With HSE06, we obtain for the Be–Be complex (Be<sub>Ga</sub>–Be<sub>Ga</sub>) in β-Ga<sub>2</sub>O<sub>3</sub> (charge -1, spin 1/2, on the Ga site with 4 O at a mean 1.84 Å and the Ga site with 4 O at a mean 1.84 Å, about Cs symmetry, nucleus: Ga with 6 O at 1.92 to 2.21 Å, 4.41 Å from the atom with the most spin, mean of 2 alike) (remark: the isotropic part lacks core polarization) a principal ⁶⁹Ga hyperfine value (smallest in size) of -0.68 MHz, a principal ⁶⁹Ga hyperfine value (middle in size) of -2.19 MHz and a principal ⁶⁹Ga hyperfine value (largest in size) of -2.28 MHz. With r2SCAN ΔSCF on r2SCAN+rVV10 geometries, we obtain for an F atom (in FN; bonded to N, and to Mg of the surface) of reacted NF3 (split into FN (on Mg and O) and 2 × F (on Mg)) on bare, unpassivated (100) MgO (coverage 0.71 per nm²) (remark: not checked against measurements; other products may be lower) an initial-state part of the F 1s shift (relative to F bonded to N in gaseous NF3) of -2.64 eV. With r2SCAN, we obtain for cubic InAs in F-43m, No. 216 (under a constant hydrostatic pressure of 4 GPa, in tension along [111], other stresses relaxed, stress and strain counted from the hydrostatic state) (remark: not checked against measurements) an ideal tensile strength (first peak of the true stress) of 15.3 GPa and an engineering tensile strain at the peak stress of 21.4 %. With r2SCAN+rVV10, we obtain for La,Cl-codoped polar orthorhombic ZrO<sub>2</sub> (Pca2₁) with La on 3.12% of cation sites and Cl on 1.56% of anion sites (stress-free, one quasi-random Zr31LaO63Cl cell, uniform polarization reversal through the tetragonal structure) a volume per cation site (at the transition state) of 34.73 Å³ and a calculated band gap (at the transition state) of 4.45 eV.